{"compound": "rhombohedral CdHgTeSe", "space_group": "R3m, no. 160", "system": "element: Hg", "method": "r²SCAN+rVV10, harmonic", "RMS displacement of Hg along one axis at 298 K (r2SCAN) [Å]": 0.218}